At the r2SCAN on r2SCAN+rVV10 geometries level, a t-ZrO2 (112) slab in vacuum (P42/nmc, 8 cation layers) (indexed in a 3.6 × 3.6 × 5.2 Å basis, double-sided replacement of oxygen with NH, 3 per side per 37 Å² cell) (remark: not checked against measurements; sensitive to the arrangement of H) shows a magnitude of the difference between its faces' vacuum levels of 0.00 eV.
According to r2SCAN+rVV10, an isolated slab with 5 metal-atom layers built from bulk P21/c Hf0.5Zr0.5O2 in the (-111) orientation (interleaved Hf and Zr planes, top and bottom surfaces each with 3 H2O adsorbed per 44 Å² cell) (remark: not checked against measurements; sensitive to the arrangement of H) has a magnitude of the difference between its faces' vacuum levels of 0.01 eV and a change in ionisation energy from the bare film (from the bulk band edge, mean of both faces) of -1.07 eV.
According to PBEsol on r2SCAN+rVV10 geometries, an isolated slab with 5 metal-atom layers built from bulk P21/c HfO2 in the (-111) orientation (after replacement of 4 O with 4 NH per 44 Å² on each of the two surfaces) (remark: not checked against measurements; sensitive to the arrangement of H) has a magnitude of the difference between its faces' vacuum levels of 0.00 eV.